Computed values

* tetragonal WGeSi (100) surface (space group I4mm), 6.5 Å thick film: PBE (remark: doubtful: it includes the strain energy of another functional's geometry) surface energy 2.26 J/m²
* B3 aluminium phosphide (110) surface, 15.5 Å thick film: PBE surface energy 0.90 J/m²
* fcc iridium (110) surface, 16.3 Å thick film: SevenNet-l3i5 (machine-learned potential) surface energy 2.81 J/m²
* α′-Ag3In (space group Pm-3m), (111) surface, 4.9 Å film: PET-OMAD-S (machine-learned potential) surface energy 0.78 J/m²
* orthorhombic Sr₃As₄ (010) surface (space group Fdd2), 8.9 Å thick film: WC (remark: doubtful: it includes the strain energy of another functional's geometry) surface energy 0.54 J/m²
* monoclinic ZrTiSi₂ (010) surface (space group P2₁/m), 5.5 Å thick film: PW91 (remark: doubtful: it includes the strain energy of another functional's geometry) surface energy 1.77 J/m²
* tetragonal WPt (110) surface (space group P4/mmm), 11.6 Å thick film: PET-MAD-S 1.6 (machine-learned potential) surface energy 3.05 J/m²
* rhombohedral CdZnSe₂ (11-20) surface (space group R3m), 12.6 Å thick film: PET-OMat-S+D3(BJ) (machine-learned potential) surface energy 0.44 J/m²